Computed values

Within GGA-PBEsol, a neutral Ra vacancy (V_Ra) in Ra2LaOsO6 in Fm-3m (30-atom supercell, referenced to the pure elements) (remark: not the ground state; doubtful: the cell isn't fully relaxed) is found to have a defect formation energy of 4.79 eV.
A neutral Ca vacancy (V_Ca) (4-fold site) in dicalcium plumbide (Ca2Pb) in Pnma (24-atom cell, Pb-rich growth conditions) was studied in GGA-PBEsol, where its defect formation energy equals 0.81 eV.